DFT results

HfMoN2 (No. 62), (010) surface plane, 6.0 Å thick film
functional: DFT-PBEsol
work function: 3.92 eV

Sc4RhAu2Ag (R-3m), (11-20) surface, 4.7 Å film
functional: SevenNet-0 (machine-learned potential)
surface energy: 0.88 J/m2